Crystal; Case; Functional; Remark; Result
F segregant at the Ta-terminated Ir(111)/WC-type TaN(0001) coincidence interface; 1 solute per 1.02 nm², 16:13 surface unit cell match, twist angle 13.9°, TaN strain 2.7% and 2.7%; RPBE; "not checked against measurements; an idealized interface, with no sites tried inside the TaN"; minimum segregation energy over all sites, relative to a substitutional site in bulk Ir (negative if bound) -3.83 eV
interfacial Ti in the Ir(111)/SiO2(0001) coincidence interface (crystalline SiO2, α-quartz structure, O-terminated); substituting for Ir 0.6 Å from the interface plane, towards the SiO2, one solute atom per 0.83 nm², matched at 13:4 surface cells, rotated by 13.9°, SiO2 strained by -0.4% and -0.4%; r2SCAN; "not checked against measurements; an idealized interface, with no sites tried inside the SiO2; the partner has distorted; the solute relaxes over 1 Å off that site"; solute binding energy relative to a substitutional site in bulk Ir, negative if bound -1.75 eV
Mn at the Σ9 (221)[1-10] symmetric tilt grain boundary in fcc Ir; one solute atom per 0.89 nm²; PBEsol; the same calculation in r2SCAN missed its lab check; minimum segregation energy over all sites, relative to a substitutional site in bulk Ir (negative if bound) -0.07 eV
aluminum at the coincidence-lattice interface of iridium (111) with the nitrogen-terminated (111) face of TiN; 1 solute per 1.02 nm², 16:13 surface unit cell match, twist angle 13.9°, TiN strain 0.8% and 0.8%; RPBE; "not checked against measurements; an idealized interface, with no sites tried inside the TiN"; minimum segregation energy over all sites, relative to a substitutional site in bulk Ir (negative if bound) -0.77 eV
Th at the coincidence boundary between Ir (111) and Ti (0001); 1.02 nm² of interface per solute atom, supercell with 16:13 surface cells, rotation angle 13.9°, in-plane strains in Ti of 2.7% and 2.7%; RPBE; "not checked against measurements; an idealized interface, with no sites tried inside the Ti; the interface's composition is only metastable; a lower structure may exist"; minimum segregation energy over all sites, relative to a substitutional site in bulk Ir (negative if bound) -0.78 eV
S at the coincidence-site-lattice interface Ir(111)/bcc Ta(110); 0.77 nm² of interface per solute atom, supercell with 6:5 surface cells, rotation angle 19.5°, in-plane strains in Ta of 0.8% and -1.3%; RPBE; "not checked against measurements; an idealized interface, with no sites tried inside the Ta"; minimum segregation energy over all sites, relative to a substitutional site in bulk Ir (negative if bound) -1.38 eV